First-principles data

| Compound | Symmetry | System | Functional | Remark | Surface energy [J/m²] |
|---|---|---|---|---|---|
| TiPdNiGa(110) slab | No. 216 | 8.5 Å thick | SevenNet-0 (machine-learned potential) | - | 1.00 |
| Pt4Au | I4/m | (101) surface, 10.0 Å film | hybrid DFT (HSE06) | doubtful: it includes the strain energy of another functional's geometry | 1.88 |
| TaGa2Al(100) slab | No. 139 | 3.8 Å thick | optB88-vdW | doubtful: it includes the strain energy of another functional's geometry | 1.67 |
| ZrNbNiP(010) slab | No. 11 | 5.3 Å thick | hybrid DFT (HSE06) | doubtful: it includes the strain energy of another functional's geometry | 2.38 |